With MACE-MPA-0 (machine-learned potential), we obtain for CoSb2O6 [P-31m] (remark: not the ground state) a bulk modulus of 123 GPa.